{"compound": "vanadium metal", "space_group": "Im3̄m, no. 229", "system": "Cl–vacancy complex, equilibrated vacancies, P_HCl = P_H₂ = 1 bar, provided no compound phase forms", "method": "r2SCAN", "remark": "not checked against measurements; run without spin, though r2SCAN would give the crystal moments", "log10 of the chlorine solubility (atoms per host atom) at 100 °C": -29.8, "log10 of the chlorine solubility (atoms per host atom) at 400 °C": -18.1, "log10 of the chlorine solubility (atoms per host atom) at 800 °C": -12.6}
{"compound": "hafnium diboride", "space_group": "P6/mmm, no. 191", "system": "Cl interstitial defect (Clᵢ), P_Cl₂ = 1 bar, solid solution only, compounds not considered", "method": "RPBE on rescaled r²SCAN geometries", "remark": "not checked against measurements", "log10 of the chlorine solubility (atoms per host atom) at 100 °C": -169.9, "log10 of the chlorine solubility (atoms per host atom) at 400 °C": -96.5, "log10 of the chlorine solubility (atoms per host atom) at 800 °C": -62.4}